At the HISS level, Ti₂Ag (space group Fmmm) shows a density of states N(E) averaged over approximately EF ± 0.4 eV of 0.400 states/eV per atom.
At the HSE level, Sr₂SnCl₈ (space group C2/m) shows a calculated band gap of 3.40 eV.
According to MACE-MPA-0 (machine-learned potential), a sheet of SnGeSb4Se8 has a formation energy from the elements of -0.27 eV per atom.
At the PET-OMAD-S (machine-learned potential) level, CdSiAs₂ (space group Amm2) shows an average volume per atom of 24.4 Å^3/atom.
At the HSE level, Sc3Ga3WO12 (space group R3) (on the lattice of Sc3In3WO12) shows a calculated band gap of 4.61 eV.
According to r2SCAN+rVV10, GeSb₂Te₄ (space group R3m) (+2.4% uniaxial deformation along [112̄0]) has a strain energy per atom of 3.228 meV atom⁻¹ and a σ_uniaxial (tensile > 0) of 1.364 GPa.
At the r²SCAN level, Cr₃Rh₄ (space group I4/mmm) shows an average volume per atom of 12.8 Å^3/atom.
At the GGA-PBEsol level, RhCo5 (space group P-62m) (remark: without LO-TO splitting) shows a highest phonon wavenumber at q = 0 (without LO–TO splitting) of 273 cm^-1.
At the BEEF-vdW level, Fe₂Pt₅Ni₃ (space group C2/m) shows a density of states N(E) averaged over approximately EF ± 0.2 eV of 0.942 states/eV per atom, a spin polarization around the Fermi energy of -45.99 % and a largest on-site spin moment of 2.962 μB.
According to PET-OMat-S (machine-learned potential), ZrMn₂Al₅ (space group I4/mmm) has a VRH shear modulus G of 74.54 GPa, a Young's modulus (Voigt–Reuss–Hill average) of 182.5 GPa, a highest Gamma-point phonon wavenumber of the calculated cell of 350.9 cm^-1, a Poisson's ratio from the Hill-averaged bulk and shear moduli of 0.224, a longitudinal wave speed cL in a polycrystal of 6.788 km/s and a transverse wave speed cT in a polycrystalline solid of 4.047 km/s.
At the GGA-PBEsol level, Li₃NbS₂Se₂ (space group Cmm2) (under biaxial strain of -0.8% in the (100) plane) (remark: doubtful) shows an electron effective mass of 1.68 m₀.
According to r2SCAN+D3(BJ), Pd₃Nb₂S₈ (space group P3̄m1) (remark: doubtful) has a hole conductivity effective mass (directional harmonic mean) of 1.821 m₀.
According to GGA-PBEsol, Ba5Sb2OTe (space group P4/mmm) has a bulk modulus B of 36 GPa.
At the GGA-PBEsol level, VPO5 (space group P42/mbc) (+1% uniaxial strain along [001]) shows an ε(0) of 11.7.
At the vdW-DF2 level, Y₃NiZn₂Al₃ (space group P6̄2m) (+2% uniaxial deformation along [0001]) (remark: doubtful) shows a strain energy per atom of 0.842 meV atom⁻¹.
At the GGA-PBEsol level, ZnInF₆ (space group R3̄) shows an average volume per atom of 13.6 Å^3/atom.